Compound & Symmetry & Case & Method & Remark & Result & expt. \\
\hline
monoclinic NiCoSe4 & P2_1/c & double counting: fixed, bands: r2scan, kelvin: 600 & r2SCAN+DMFT at 600 K with a fixed double counting, paramagnetic & - & DMFT bandgap Eg in the PM phase 0.0 eV; largest dynamically screened local magnetic moment along a single axis in the paramagnetic phase (DMFT) 0.53 μ_B; largest instantaneous local magnetic moment along one axis from DMFT 1.44 μ_B & - \\
tetragonal MnNbN & P4/nmm & double counting: following, bands: pbesol, kelvin: 600 & PBEsol+DMFT at 600 K, paramagnetic & - & DMFT bandgap Eg in the PM phase 0.0 eV; m*/m_band (DMFT) 2.59; DMFT electronic specific heat coefficient per formula unit 28.4 mJ/(mol K²); largest dynamically screened local magnetic moment along a single axis in the paramagnetic phase (DMFT) 1.19 μ_B; largest instantaneous local magnetic moment along one axis from DMFT 2.23 μ_B & - \\
Fe2Pd3Si & P4/mmm & double counting: fixed, bands: r2scan, kelvin: 600 & r2SCAN+DMFT at 600 K with a fixed double counting, paramagnetic & - & DMFT bandgap Eg in the PM phase 0.0 eV; largest dynamically screened local magnetic moment along a single axis in the paramagnetic phase (DMFT) 2.75 μ_B; largest instantaneous local magnetic moment along one axis from DMFT 2.89 μ_B & - \\
NiAs-type RhBi & P6_3/mmc & double counting: fixed, kelvin: 600 & PBEsol+DMFT at 600 K with a fixed double counting, paramagnetic & - & DMFT bandgap Eg in the PM phase 0.0 eV; m*/m_band (DMFT) 1.10; DMFT electronic specific heat coefficient per formula unit 3.3 mJ/(mol K²); largest dynamically screened local magnetic moment along a single axis in the paramagnetic phase (DMFT) 0.05 μ_B; largest instantaneous local magnetic moment along one axis from DMFT 1.14 μ_B & RhBi (B8_1, P63/mmc): band gap 0 eV (a metal, no gap) \\
tetragonal Ba2RuNbO6 & I4_1/amd & double counting: following, bands: r2scan, kelvin: 600 & r2SCAN+DMFT at 600 K, paramagnetic & - & DMFT bandgap Eg in the PM phase 0.0 eV; largest dynamically screened local magnetic moment along a single axis in the paramagnetic phase (DMFT) 0.54 μ_B; largest instantaneous local magnetic moment along one axis from DMFT 1.35 μ_B & - \\
monoclinic AgVF5 & C2/c & double counting: fixed, bands: pbesol, kelvin: 600 & PBEsol+DMFT at 600 K with a fixed double counting, paramagnetic & - & DMFT bandgap Eg in the PM phase 0.0 eV; largest dynamically screened local magnetic moment along a single axis in the paramagnetic phase (DMFT) 1.85 μ_B; largest instantaneous local magnetic moment along one axis from DMFT 2.04 μ_B & - \\
K2Ti5Te8 & P2/m & double counting: fixed, bands: r2scan, kelvin: 600 & r2SCAN+DMFT at 600 K with a fixed double counting, paramagnetic & - & DMFT bandgap Eg in the PM phase 0.0 eV; largest dynamically screened local magnetic moment along a single axis in the paramagnetic phase (DMFT) 0.70 μ_B; largest instantaneous local magnetic moment along one axis from DMFT 1.65 μ_B & - \\
orthorhombic Ni2Pd3Au & Pmma & - & PBEsol+DMFT at 600 K with a fixed double counting, paramagnetic & - & DMFT bandgap Eg in the PM phase 0.0 eV; m*/m_band (DMFT) 2.10; DMFT electronic specific heat coefficient per formula unit 69.8 mJ/(mol K²); largest instantaneous local magnetic moment along one axis from DMFT 1.08 μ_B; largest dynamically screened local magnetic moment along a single axis in the paramagnetic phase (DMFT) 0.60 μ_B & - \\
tetragonal ThFeC & P4_2/mmc & double counting: fixed, bands: pbesol, kelvin: 600 & PBEsol+DMFT at 600 K with a fixed double counting, paramagnetic & - & DMFT bandgap Eg in the PM phase 0.0 eV; m*/m_band (DMFT) 2.10; DMFT electronic specific heat coefficient per formula unit 14.4 mJ/(mol K²); largest dynamically screened local magnetic moment along a single axis in the paramagnetic phase (DMFT) 0.80 μ_B; largest instantaneous local magnetic moment along one axis from DMFT 1.92 μ_B & - \\
tetragonal BaFeZnAs2 & P4/nmm & double counting: fixed, kelvin: 600 & PBEsol+DMFT at 600 K with a fixed double counting, paramagnetic & - & DMFT bandgap Eg in the PM phase 0.0 eV; m*/m_band (DMFT) 2.90; DMFT electronic specific heat coefficient per formula unit 15.8 mJ/(mol K²); largest dynamically screened local magnetic moment along a single axis in the paramagnetic phase (DMFT) 1.50 μ_B; largest instantaneous local magnetic moment along one axis from DMFT 2.27 μ_B & - \\
orthorhombic V3Mn2Fe & Cmmm & - & PBEsol+DMFT at 600 K with a fixed double counting, paramagnetic & - & DMFT bandgap Eg in the PM phase 0.0 eV; m*/m_band (DMFT) 1.80; DMFT electronic specific heat coefficient per formula unit 29.8 mJ/(mol K²); largest instantaneous local magnetic moment along one axis from DMFT 2.01 μ_B; largest dynamically screened local magnetic moment along a single axis in the paramagnetic phase (DMFT) 0.88 μ_B & - \\
trigonal V10Si6B & P-31m & - & r2SCAN+DMFT at 600 K with a fixed double counting, paramagnetic & - & DMFT bandgap Eg in the PM phase 0.0 eV; m*/m_band (DMFT) 1.25; DMFT electronic specific heat coefficient per formula unit 32.6 mJ/(mol K²); largest instantaneous local magnetic moment along one axis from DMFT 1.83 μ_B; largest dynamically screened local magnetic moment along a single axis in the paramagnetic phase (DMFT) 0.20 μ_B & - \\
Ni2Pd2Pt & I4/mmm & double counting: fixed, bands: r2scan, kelvin: 600 & r2SCAN+DMFT at 600 K with a fixed double counting, paramagnetic & - & DMFT bandgap Eg in the PM phase 0.0 eV; largest dynamically screened local magnetic moment along a single axis in the paramagnetic phase (DMFT) 0.41 μ_B; largest instantaneous local magnetic moment along one axis from DMFT 1.06 μ_B & - \\
rhombohedral CaNdCo2 & R3m & double counting: fixed, kelvin: 600 & PBEsol+DMFT at 600 K with a fixed double counting, paramagnetic & 4f levels left out; 4f moments left out & DMFT bandgap Eg in the PM phase 0.0 eV; m*/m_band (DMFT) 1.70; DMFT electronic specific heat coefficient per formula unit 31.1 mJ/(mol K²); largest dynamically screened local magnetic moment along a single axis in the paramagnetic phase (DMFT) 0.50 μ_B; largest instantaneous local magnetic moment along one axis from DMFT 1.49 μ_B & - \\
Li8V5S14 & P21/m & double counting: fixed, bands: pbesol, kelvin: 600 & PBEsol+DMFT at 600 K with a fixed double counting, paramagnetic & - & DMFT bandgap Eg in the PM phase 0.0 eV; m*/m_band (DMFT) 2.14; DMFT electronic specific heat coefficient per formula unit 134.0 mJ/(mol K²); largest dynamically screened local magnetic moment along a single axis in the paramagnetic phase (DMFT) 1.05 μ_B; largest instantaneous local magnetic moment along one axis from DMFT 1.91 μ_B & - \\
monoclinic Ca2Mn2C3 & C2/m & double counting: fixed, bands: pbesol, kelvin: 600 & PBEsol+DMFT at 600 K with a fixed double counting, paramagnetic & - & DMFT bandgap Eg in the PM phase 0.0 eV; m*/m_band (DMFT) 1.28; DMFT electronic specific heat coefficient per formula unit 10.8 mJ/(mol K²); largest dynamically screened local magnetic moment along a single axis in the paramagnetic phase (DMFT) 0.27 μ_B; largest instantaneous local magnetic moment along one axis from DMFT 1.87 μ_B & - \\
hexagonal FeRu & P-6m2 & double counting: fixed, bands: r2scan, kelvin: 600 & r2SCAN+DMFT at 600 K with a fixed double counting, paramagnetic & - & DMFT bandgap Eg in the PM phase 0.0 eV; largest dynamically screened local magnetic moment along a single axis in the paramagnetic phase (DMFT) 0.70 μ_B; largest instantaneous local magnetic moment along one axis from DMFT 2.05 μ_B & - \\
Ca7Ni20H23 & Cmmm & double counting: fixed, bands: pbesol, kelvin: 600 & PBEsol+DMFT at 600 K with a fixed double counting, paramagnetic & - & DMFT bandgap Eg in the PM phase 0.0 eV; m*/m_band (DMFT) 1.90; DMFT electronic specific heat coefficient per formula unit 177.9 mJ/(mol K²); largest dynamically screened local magnetic moment along a single axis in the paramagnetic phase (DMFT) 0.27 μ_B; largest instantaneous local magnetic moment along one axis from DMFT 1.01 μ_B & - \\
orthorhombic CoPd5Si3 & Amm2 & double counting: fixed, bands: pbesol, kelvin: 600 & PBEsol+DMFT at 600 K with a fixed double counting, paramagnetic & - & DMFT bandgap Eg in the PM phase 0.0 eV; m*/m_band (DMFT) 1.36; DMFT electronic specific heat coefficient per formula unit 14.3 mJ/(mol K²); largest dynamically screened local magnetic moment along a single axis in the paramagnetic phase (DMFT) 0.41 μ_B; largest instantaneous local magnetic moment along one axis from DMFT 1.41 μ_B & - \\
tetragonal Ti18TaFeC20 & I4/m & double counting: fixed, bands: pbesol, kelvin: 600 & PBEsol+DMFT at 600 K with a fixed double counting, paramagnetic & - & DMFT bandgap Eg in the PM phase 0.0 eV; m*/m_band (DMFT) 1.40; DMFT electronic specific heat coefficient per formula unit 31.1 mJ/(mol K²); largest dynamically screened local magnetic moment along a single axis in the paramagnetic phase (DMFT) 0.85 μ_B; largest instantaneous local magnetic moment along one axis from DMFT 1.86 μ_B & - \\
hexagonal Cr4GaGeC2 & P6_3/mmc & double counting: fixed, bands: pbesol, kelvin: 600 & PBEsol+DMFT at 600 K with a fixed double counting, paramagnetic & - & DMFT bandgap Eg in the PM phase 0.0 eV; m*/m_band (DMFT) 1.66; DMFT electronic specific heat coefficient per formula unit 32.9 mJ/(mol K²); largest dynamically screened local magnetic moment along a single axis in the paramagnetic phase (DMFT) 0.71 μ_B; largest instantaneous local magnetic moment along one axis from DMFT 2.11 μ_B & - \\
rhombohedral Rb3TlCu2Ti3Se8 & R-3m & double counting: fixed, bands: pbesol, kelvin: 600 & PBEsol+DMFT at 600 K with a fixed double counting, paramagnetic & - & DMFT bandgap Eg in the PM phase 0.0 eV; m*/m_band (DMFT) 1.66; DMFT electronic specific heat coefficient per formula unit 46.3 mJ/(mol K²); largest dynamically screened local magnetic moment along a single axis in the paramagnetic phase (DMFT) 0.55 μ_B; largest instantaneous local magnetic moment along one axis from DMFT 1.53 μ_B & - \\
Fe5Co2Al7 & C2/m & - & r2SCAN+DMFT at 600 K with a fixed double counting, paramagnetic & - & DMFT bandgap Eg in the PM phase 0.0 eV; largest instantaneous local magnetic moment along one axis from DMFT 2.01 μ_B; largest dynamically screened local magnetic moment along a single axis in the paramagnetic phase (DMFT) 1.22 μ_B & - \\
tetragonal Ti4O5 & I4/m & double counting: following, kelvin: 600 & r2SCAN+DMFT at 600 K, paramagnetic & - & DMFT bandgap Eg in the PM phase 0.0 eV; m*/m_band (DMFT) 1.46 & - \\